PET-OMAD-S (machine-learned potential) gives AlSbO4 [P3121] (+3% biaxial strain in the (0001) plane, other dimensions held) an E_strain of 3.627 meV atom⁻¹ and a mean in-plane normal stress in the tension-positive convention of 1.212 GPa.